First-principles data

We ran RPBE ΔSCF on r²SCAN+rVV10 geometries on a C atom (bonded to H, 2 C and Mn; C-C 1.41 to 1.43 Å, C-Mn 2.14 Å; one of 2 alike) of gaseous tricarbonyl(methylcyclopentadienyl)manganese (Mn(MeCp)(CO)3) (isolated, in vacuum) (remark: its lab check passed, but lacked some of these elements) and found that its C 1s BE (vs. E_vac, one-point calibration to experiment) is 290.89 eV and its carbon 1s core-electron binding energy shift (ΔCEBE) from C bonded to 4 H in gaseous CH₄ is 0.05 eV.
When MeSO3H adsorbed on bare β-Mo2N(001) (coverage 0.69 per nm², intact) is calculated with r²SCAN+rVV10 (remark: the surface is metastable, as it has a lower form; at best metastable, as a reacted form is lower in r2SCAN+rVV10), the E_def(surface) is 0.11 eV, the ΔE_def of the adsorbate is 0.20 eV, the E_int between the deformed adsorbate and surface is -1.79 eV and the ΔE_c,nl on adsorption (nonlocal dispersion term) is -0.42 eV.
When a Ga atom (bonded to 4 O; 2.43 Å from the defect) at interstitial H (charge +1; as a hydroxyl; nearest metals Ga at 2.4 Å, In at 2.6 Å, In at 2.6 Å, Zn at 2.7 Å and In at 2.8 Å) in a-In–Ga–Zn–O with cation ratio In:Ga:Zn = 3:1:2 is calculated with r²SCAN (remark: such values missed their lab check; a learned potential made the glass), the C_Q(⁷¹Ga) is -10.2 MHz and the η_Q is 0.88.
We ran ωB97M-V//ωB97X-D3(BJ) on the gas-phase dissociation RuCl2(CO)3⁺ → RuCl(CO)3⁺ + Cl (remark: not checked against measurements) and found that its energy of dissociation at 0 K is 1.66 eV.
When the reaction SiH2(g) + CH3* → CH2(SiH3)* (insertion in a surface bond) at a surface C atom on 4H-SiC(0001̄) with H on all other sites (H bonded to a neighbouring C, A = 0.98 nm² per cell) is calculated with r²SCAN+rVV10 (remark: a structure isn't fully relaxed), the ZPE correction to the transition state energy, referenced to the separated reactants is 0.01 eV, the ZPE correction to the adsorption energy of the unreacted adsorbed state is 0.07 eV and the ZPE contribution to the overall reaction energy, from the separated reactants to the product is 0.09 eV.
We ran r²SCAN+rVV10 on the reaction H2 → H* + H* (dissociative adsorption) on W(110) clean surface (cell cross-section 1.13 nm² parallel to the surface) and found that its net Bader charge of the reacting W atom at the saddle point is 0.20 e.
When the fourth transition state in the aqueous cleavage of the Si-O bond of SiF3-OSi(OH)3 (a cluster model of SiO2) by water (helped by NH4⁺) (3 further explicit waters, etchant at 1 mol/L, associative path; at this point: Si-O breaks) is calculated with B3LYP-D4/C-PCM, the internuclear distance of the scissile Si–O bond to the leaving group is 2.190 Å and the abs(ν_imag) is 116 cm^-1.
When the reaction AsH2C(CH3)3(g) → AsHC(CH3)3* + H* (dissociative adsorption) at the two atoms of one dimer (bare Ge and bare Ge) on otherwise H-covered Si(001)-2×1 (2.36 nm² cell) is calculated with transition-state theory on rev-vdW-DF2//r²SCAN+rVV10 (remark: r2SCAN+rVV10 missed its lab check on barriers), the log10 of the surface reaction rate constant in s⁻¹, starting from the adsorbed state, at 400 °C is 8.5, the log10 of the surface reaction rate constant in s⁻¹, starting from the adsorbed state, at 600 °C is 9.5, the log10 of the surface reaction rate constant in s⁻¹, starting from the adsorbed state, at 800 °C is 10.1 and the log10 of the surface reaction rate constant in s⁻¹, starting from the adsorbed state, at 1000 °C is 10.5.
When Ag in an interstitial site at the coherent twin boundary with (111) twin plane in Si [#227] (+1 charge state, referenced to its preferred site in the bulk) is calculated with PBEsol on rescaled r²SCAN geometries (VASP) (remark: not checked against measurements), the site energy at 0.0 Å from the fault center with 6 Si neighbors is -0.187 eV.
When a Zn atom (bonded to 4 O at 1.96 to 2.03 Å) in low-density non-crystalline InGaZnO₄ (mass density 5.53 g/cm³) (defect-free, melt-quenched sample 5) is calculated with LAK on r²SCAN geometries (remark: such values missed their lab check; a learned potential made the glass), the electric quadrupole interaction constant C_Q(⁶⁷Zn) is 15.0 MHz.
When gaseous WCp⁻ (triplet, anion of: (cyclopentadienyl)tungsten) is calculated with r²SCAN-D4//ωB97X-D3(BJ) (remark: a ground state's spin is unsure), the electronic energy of the quintet relative to the triplet is 0.26 eV and the electronic energy of the septet relative to the triplet is 0.04 eV.
We ran LAK on r²SCAN geometries on an O atom (neighbours Zn at 1.87 Å (which has 4 O), In at 2.12 Å (5 O), In at 2.15 Å (6 O), Zn at 2.23 Å (5 O); 2.39 Å from the defect) at interstitial H (charge 0; as H on metal; nearest metals Zn at 1.8 Å, Ga at 2.7 Å, Zn at 2.9 Å, In at 2.9 Å and In at 3.2 Å) in a-In–Ga–Zn–O with cation ratio In:Ga:Zn = 1:1:2 (remark: a learned potential made the glass; the structure isn't a minimum in HSE06; this form is never the stable one in HSE06) and found that its ¹⁷O Fermi contact term is -50.7 MHz, its principal ¹⁷O hyperfine coupling constant of smallest magnitude is -37.6 MHz, its ¹⁷O hyperfine coupling A_yy (intermediate-magnitude principal value) is -37.8 MHz and its principal ¹⁷O hyperfine coupling constant of largest magnitude is -76.6 MHz.